Computed values

crystal & symmetry & system & functional & computed Kane parameter E_p for the transition across the lowest direct bandgap [eV] \\
\hline
Lu2TiO5 & C2/m, no. 12 & gap: HSE06, wavelength: 589, thickness: 500 & r2SCAN meta-GGA & 0.28 \\
Cs3Au3Sb2 & R-3m, no. 166 & gap: HSE06, wavelength: 589, thickness: 500 & r2SCAN+rVV10 & 1.19 \\